## monoclinic scandium indium aluminum nitride Sc₃InAl₂N₆ [#8], neutral Al antisite on the Sc site (AlSc) (site 3 of 3), 36-atom cell, from the pure elements
DFT (PBEsol) results
formation energy E_f: 1.9 eV

## orthorhombic scandium copper boride ScCuB [#63], neutral vacant Sc site (VSc), 30-atom cell, from the pure elements
HSE06 hybrid DFT results
remark: doubtful: it includes the strain energy of another functional's geometry
formation energy E_f: 4.5 eV

## trigonal CoAu₂Cu₃Sn₆ intermetallic [#156], neutral vacant Au site (VAu) (next to 1 Co, 1 Cu and 6 Sn), 36-atom cell, from the pure elements
DFT (PBEsol) results
formation energy E_f: 1.2 eV

## trigonal hafnium titanium tungsten carbide Hf₃Ti₂W₃C₄ [#156], neutral Ti antisite on the W site (TiW) (site 1 of 3), 48-atom cell, from the pure elements
HSE06 hybrid DFT results
remark: doubtful: it includes the strain energy of another functional's geometry
formation energy E_f: -2.5 eV

## tetragonal barium iridium boride BaIr₂B₂ [#139], neutral C interstitial (Cᵢ), 25-atom cell, from the pure elements
BLYP results
remark: doubtful: it includes the strain energy of another functional's geometry
formation energy E_f: 0.3 eV

## MgZn3Si2O8 [C2], neutral O vacancy (site 1 of 4), 28-atom cell, from the pure elements
SCAN+rVV10 results
remark: doubtful: it includes the strain energy of another functional's geometry
formation energy E_f: 6.0 eV

## tetragonal barium silver oxide BaAgO₂ [#123], neutral vacant Ba site (VBa), 32-atom cell, from the pure elements
r2SCAN meta-GGA results
formation energy E_f: 8.1 eV

## ScPd9Ag2 [P4/mmm], neutral Sc-on-Pd antisite (site 3 of 4), 24-atom cell, from the pure elements
OFR2 results
remark: doubtful: it includes the strain energy of another functional's geometry
formation energy E_f: -2.6 eV

## tetragonal barium vanadium oxide Ba₂V₂O₅ [#123], neutral vacant Ba site (Va_Ba) (12-fold site), 36-atom cell, from the pure elements
DFT (PBEsol) results
remark: doubtful: the cells may be in different spin or electronic states, so their differences needn't come from the stated change
formation energy E_f: 4.1 eV

## tetragonal cesium magnesium thallium fluoride CsMgTlF₄ [#107], neutral vacant F site (VF) (2-fold site), 35-atom cell, from the pure elements
DFT (PBEsol) results
formation energy E_f: 5.3 eV

## tetragonal Pd₅AuIn₂ intermetallic [#139], neutral vacant Pd site (VPd) (next to 2 Au, 4 In and 6 Pd), 32-atom cell, from the pure elements
HSE06 hybrid DFT results
remark: doubtful: it includes the strain energy of another functional's geometry
formation energy E_f: 1.4 eV

## rhombohedral magnesium cadmium zinc telluride MgCd₂Zn₄Te₇ [#160], neutral Mg self-interstitial (Mgᵢ), 42-atom cell, from the pure elements
r2SCAN meta-GGA results
formation energy E_f: 1.2 eV

## cubic strontium tantalum oxide Sr₃Ta₄O₁₂ [#204], neutral vacant Sr site (VSr), 38-atom cell, from the pure elements
r2SCAN meta-GGA results
formation energy E_f: 2.5 eV

## cubic Fe₁₅Pd intermetallic [#221], neutral vacant Fe site (VFe) (site 4 of 4), 32-atom cell, Fe-rich
r2SCAN meta-GGA results
formation energy E_f: 2.0 eV

## trigonal Au₃Ag₅In₄ intermetallic [#156], neutral vacant Ag site (VAg) (next to 9 Ag and 3 In), 48-atom cell, from the pure elements
r2SCAN meta-GGA results
formation energy E_f: 0.6 eV

## Zr3FeAl3Si2 [P31m], neutral Fe-on-Si antisite, 27-atom cell, from the pure elements
DFT (PBEsol) results
formation energy E_f: 0.8 eV